DFT results

Formula, Symmetry, Case, Theory, Remark, Result, experimental value
La2Ru2CPb2, C2/m, under 2 GPa, r2SCAN, -, lattice constant a 11.93 Å; lattice constant b 4.355 Å; lattice constant c 7.648 Å; density 9.524 g/cm³; mean distance to the nearest neighbour 2.374 Å; shortest distance from C to its first shell of neighbours 1.854 Å, -
molybdenum mononitride (MoN), P63/mmc, -1.5% isotropic strain within the (11-20) plane, r2SCAN, -, lattice constant a 2.822 Å; lattice constant c 11.22 Å; density 9.319 g/cm³; mean distance to the nearest neighbour 2.132 Å; shortest distance from Mo to its first shell of neighbours 2.114 Å; longest distance from Mo to its first shell of neighbours 2.193 Å, unstrained MoN (hexagonal): density 9.18 g/cm³ (theoretical density)
V2Pt3S4Se6, P3m1, +0.75% biaxial strain in the (0001) plane, r2SCAN+D3(BJ), -, lattice constant a 3.610 Å; lattice constant c 26.63 Å; density 7.122 g/cm³; mean distance to the nearest neighbour 2.459 Å; shortest distance from Pt to its first shell of neighbours 2.410 Å; longest distance from Pt to its first shell of neighbours 2.493 Å, -
CrMnSb2O8, Cmmm, -, r2SCAN, -, lattice constant a 6.425 Å; lattice constant b 6.749 Å; lattice constant c 6.096 Å; density 6.011 g/cm³; mean distance to the nearest neighbour 1.974 Å, -
CoPd4Ni2Cu, P4mm, -, PBEsol, -, lattice constant a 2.671 Å; lattice constant c 14.28 Å; density 10.84 g/cm³; mean distance to the nearest neighbour 2.589 Å, -
Mg5HgSSe5, R3, -, HSE06, -, lattice constant a 7.283 Å; lattice constant c 20.46 Å; density 3.969 g/cm³; mean distance to the nearest neighbour 2.535 Å, -
CoNiGeSi, Pm, +1% biaxial strain in the (001) plane, r2SCAN, -, lattice constant a 5.214 Å; lattice constant b 3.318 Å; lattice constant c 5.783 Å; density 7.247 g/cm³; mean distance to the nearest neighbour 2.289 Å; shortest distance from Si to its first shell of neighbours 2.247 Å, -
C12H12Br2Cl2AuN2, P-1, +2.4% uniaxial strain along [100], r2SCAN+D3(BJ), -, lattice constant a 6.459 Å; lattice constant b 7.185 Å; lattice constant c 9.579 Å; density 2.646 g/cm³; mean distance to the nearest neighbour 1.312 Å; shortest distance from Cl to its first shell of neighbours 1.720 Å, -
ZrNi2Ge, P63/mmc, -, r2SCAN, -, lattice constant a 4.029 Å; lattice constant c 8.104 Å; density 8.198 g/cm³; mean distance to the nearest neighbour 2.490 Å, -
Hf3PtSe8, P-3m1, -, r2SCAN+D3(BJ), -, lattice constant a 3.732 Å; lattice constant c 24.09 Å; density 7.785 g/cm³; mean distance to the nearest neighbour 2.623 Å; shortest distance from Hf to its first shell of neighbours 2.660 Å; longest distance from Hf to its first shell of neighbours 2.660 Å, -
CoVO3F, Cmc21, -, PBE+U, -, lattice constant a 6.191 Å; lattice constant b 7.228 Å; lattice constant c 5.953 Å, -
C34H42N6NiS4, P-1, under 0.5 GPa, r2SCAN+D3(BJ), doubtful: two programs disagree under rVV10, lattice constant a 6.869 Å; lattice constant c 15.80 Å, -
InAl2Sb3, Imm2, -, r2SCAN, -, lattice constant a 4.453 Å; lattice constant b 13.36 Å; lattice constant c 6.307 Å; density 4.727 g/cm³; mean distance to the nearest neighbour 2.697 Å, -
LaFe3Sn6, Pmmn, -, PBE, -, lattice constant a 4.394 Å; lattice constant b 7.563 Å; lattice constant c 12.62 Å, -
PbGeP2, I-42d, -, r2SCAN, -, lattice constant a 6.773 Å; lattice constant c 8.341 Å; density 5.933 g/cm³; mean distance to the nearest neighbour 2.481 Å, -
cubic niobium-three-tin, -, -, r2SCAN, -, lattice constant a 5.304 Å; density 8.845 g/cm³; mean distance to the nearest neighbour 2.730 Å; shortest distance from Sn to its first shell of neighbours 2.965 Å; longest distance from Sn to its first shell of neighbours 2.965 Å, "a = 5.295 Å (A15, single crystal, as-grown), density 8.92 g/cm³"
Mg2InN, R-3m, -, r2SCAN, -, lattice constant a 3.213 Å; lattice constant c 22.76 Å; density 4.345 g/cm³; mean distance to the nearest neighbour 2.392 Å, -
C4F6, R-3m, at 6 GPa, HSE06+D3, -, lattice constant a 6.990 Å; lattice constant c 7.541 Å; density 2.530 g/cm³; mean distance to the nearest neighbour 1.307 Å; shortest distance from C to its first shell of neighbours 1.185 Å; longest distance from C to its first shell of neighbours 1.444 Å, -
Zr3CoSi3, C2/m, -, r2SCAN, -, lattice constant a 9.948 Å; lattice constant b 3.842 Å; lattice constant c 12.82 Å; density 6.032 g/cm³; mean distance to the nearest neighbour 2.496 Å; β of the conventional cell 110.6 °, -
D019 Ti3Sn, P63/mmc, +1% biaxial strain in the (0001) plane, r2SCAN, -, lattice constant a 5.950 Å; lattice constant c 4.723 Å; density 6.016 g/cm³; mean distance to the nearest neighbour 2.913 Å; shortest distance from Ti to its first shell of neighbours 2.906 Å; longest distance from Ti to its first shell of neighbours 3.018 Å, "unstrained Ti3Sn (DO19, P63/mmc): a = 5.93, c = 4.77 Å; unstrained Ti3Sn (P63/mmc): density 6 g/cm³"
Ag4Sn, C2/m, -, r2SCAN, -, lattice constant a 9.264 Å; lattice constant b 4.254 Å; lattice constant c 6.539 Å; density 9.890 g/cm³; mean distance to the nearest neighbour 2.910 Å; β of the conventional cell 134.2 °, "Ag4Sn (Mg type (hP2), P63/mmc): density 10 g/cm³"
AuAgPd2In2, P3m1, +2% isotropic strain within the (0001) plane, r2SCAN, -, lattice constant a 4.695 Å; lattice constant c 5.646 Å; density 11.51 g/cm³; mean distance to the nearest neighbour 2.797 Å; shortest distance from Pd to its first shell of neighbours 2.788 Å; longest distance from Pd to its first shell of neighbours 3.397 Å, -
ScZrNO2, I212121, under 8 GPa, HSE06, -, lattice constant a 5.331 Å; lattice constant b 5.629 Å; lattice constant c 7.975 Å; density 5.056 g/cm³; mean distance to the nearest neighbour 2.048 Å; mean distance from the Sc site to its 5 nearest neighbours 2.141 Å, -
antimony sesquioxide (Sb2O3), P21/m, -, r2SCAN+D3(BJ), -, lattice constant a 6.917 Å; lattice constant b 7.554 Å; lattice constant c 6.973 Å; density 5.545 g/cm³; mean distance to the nearest neighbour 1.980 Å; β of the conventional cell 106.6 °, Sb2O3 (phase not stated): density 5.5 g/cm³